Calculated properties

Within r²SCAN, SrAl4Ga2 (Pmm2) is found to have a formation energy from the elements of -0.18 eV/atom.
Within r²SCAN, Al₃InGe₄O₁₄ (No. 166) is found to have a formation energy from the elements of -2.11 eV/atom.
Zn₇S₂Te₅ (No. 160) was studied in r²SCAN+SOC (remark: doubtful: it includes the strain energy of another functional's geometry), where its formation energy from the elements equals -0.62 eV/atom.
Ga₄Al₄TeSe₃S₄ (No. 156) was studied in MS-PBEl (remark: doubtful: it includes the strain energy of another functional's geometry), where its formation energy from the elements equals -0.69 eV/atom.
Ba₂SeTe (No. 59) was studied in r²SCAN, where its formation energy from the elements equals -2.24 eV/atom.
ScHfN₂ (No. 123) was studied in HSE (remark: doubtful: it includes the strain energy of another functional's geometry), where its formation energy from the elements equals -2.00 eV/atom.
AgCuAl₂Se₄ (No. 121) was studied in DFT-LDA (remark: doubtful: it includes the strain energy of another functional's geometry), where its formation energy from the elements equals -0.56 eV/atom.
Within r²SCAN, Rb₂K₂Mg₄BiSb₃ (No. 107) is found to have a formation energy from the elements of -0.71 eV/atom.
Within MACE-MPA-0 (machine-learned potential), Ba3Zn4Ga2 (C2/m) is found to have a formation energy from the elements of -0.27 eV/atom.
Within mBEEF, TiSn₂S₂Se₄ (No. 12) (remark: doubtful: it includes the strain energy of another functional's geometry) is found to have a formation energy from the elements of -0.59 eV/atom.
Within r²SCAN+SOC, Y6CSe5 (C2/m) (remark: doubtful: it includes the strain energy of another functional's geometry) is found to have a formation energy from the elements of -1.88 eV/atom.
Within HSE, RaPtBr₆ (No. 166) is found to have a formation energy from the elements of -1.16 eV/atom.
Within optB88-vdW, Ti₃Ir₂Ge₃ (No. 189) (remark: doubtful: it includes the strain energy of another functional's geometry) is found to have a formation energy from the elements of -0.56 eV/atom.
MgPd₃Au₃ (No. 176) was studied in HSE (remark: doubtful: it includes the strain energy of another functional's geometry), where its formation energy from the elements equals -0.40 eV/atom.
Hg₃SSe₂ (No. 36) was studied in GGA-PBEsol, where its formation energy from the elements equals -0.20 eV/atom.
Within HSE, AuAsTe (No. 12) (remark: doubtful: it includes the strain energy of another functional's geometry) is found to have a formation energy from the elements of 0.02 eV/atom.